Calculated properties

Y3Pd20P6 [No. 225] | DFT (r2SCAN) | reflectance (450 nm) 41 % | reflectance (550 nm) 46 % | reflectance (633 nm) 51 % | reflectance (650 nm) 51 %
CaScSe2 [R-3m] | DFT (r2SCAN) | reflectance (450 nm) 12 % | reflectance (550 nm) 10 % | reflectance (633 nm) 12 % | reflectance (650 nm) 14 %
Ti5Ge3 [No. 193] | DFT (r2SCAN) | reflectance (450 nm) 46 % | reflectance (550 nm) 53 % | reflectance (633 nm) 55 % | reflectance (650 nm) 55 %
Sn6P2TeSe3 [No. 12] | r²SCAN+rVV10 | reflectance (450 nm) 66 % | reflectance (550 nm) 70 % | reflectance (633 nm) 68 % | reflectance (650 nm) 67 %